gaseous As(tBu)⁺, doublet, rearranged, cation of: (tert-butyl)arsenic / ωB97X-D3(BJ) / shortest arsenic–carbon distance: 1.926 Å
gaseous AsMe2(nPr) / PBE0-D3(BJ) / shortest As-C distance, centre to ligand: 1.964 Å / maximum centre–ligand As–C bond distance: 1.970 Å / intrinsic atomic orbital charge on the central As: 0.54 e / Q_Bader of the central As: 0.89 e
gaseous AsMe2Ph / PBE0-D3(BJ) / shortest As-C distance, centre to ligand: 1.956 Å / maximum centre–ligand As–C bond distance: 1.963 Å / intrinsic atomic orbital charge on the central As: 0.55 e / Q_Bader of the central As: 0.92 e
gaseous AsMe2(NEtMe) / PBE0-D3(BJ) / shortest As-C distance, centre to ligand: 1.957 Å / maximum centre–ligand As–C bond distance: 1.969 Å / As-N bond distance, center to ligand: 1.854 Å / intrinsic atomic orbital charge on the central As: 0.68 e / Q_Bader of the central As: 1.11 e
gaseous AsMe2(OMe) / PBE0-D3(BJ) / shortest As-C distance, centre to ligand: 1.947 Å / maximum centre–ligand As–C bond distance: 1.960 Å / As-O bond distance, center to ligand: 1.807 Å / intrinsic atomic orbital charge on the central As: 0.80 e / Q_Bader of the central As: 1.20 e